DFT results

germanium and cerium co-doped ZrO$_2$, antipolar orthorhombic phase (Pbca), at 6.25% and 6.25% of cation sites, respectively, fully relaxed Zr$_{28}$Ge$_2$Ce$_2$O$_{64}$ supercell, one special quasi-random structure by r2SCAN+rVV10 => ECN of Ge 5.8, average bond length l$_{av}$ of Ge 1.952 Å, ECN of Zr 6.8, average bond length l$_{av}$ of Zr 2.148 Å, ECN of Ce 6.6, average bond length l$_{av}$ of Ce 2.264 Å
tetragonal (P42/nmc) ZrO$_2$ co-doped with 3.12 at.% Ge and 3.12 at.% Sn (cation basis), fully relaxed Zr$_{30}$GeSnO$_{64}$ supercell, one special quasi-random structure by r2SCAN+rVV10 => ECN of Ge 4.0, average bond length l$_{av}$ of Ge 1.792 Å, ECN of Zr 6.5, average bond length l$_{av}$ of Zr 2.148 Å, ECN of Sn 5.7, average bond length l$_{av}$ of Sn 2.068 Å